DFT results

a free-standing (0001) film of 6 cation layers cut from wurtzite (P63mc) ZnO, 2×2 cell, with 4 × (OH⁻ added on the positive face and H⁺ added on the negative face) per 36 Å² cell / r2SCAN+rVV10 (remark: not checked against measurements; without spin, though a triplet is lower in r2SCAN+rVV10; includes the effect of the field from its faces' net charge) / excess stress per surface in the direction of the 6.46 Å cell edge (positive values tensile) 4.26 N/m / excess stress per surface transverse to the 6.46 Å cell edge (positive values tensile) 4.31 N/m / absolute in-plane excess shear stress per surface parallel to the 6.46 Å cell edge 0.09 N/m